PET-MAD-S 1.6 (machine-learned potential) predicts that a neutral Ge-on-Si antisite (site 2 of 4) in SnSiGe2 (Cm) (32-atom cell, from the pure elements) has a formation energy of -0.07 eV.
rev-vdW-DF2 gives a neutral Sr vacancy (16-fold site) in SrZnGa (Imm2) (24-atom cell, from the pure elements) (remark: doubtful: it includes the strain energy of another functional's geometry) a formation energy of 2.16 eV.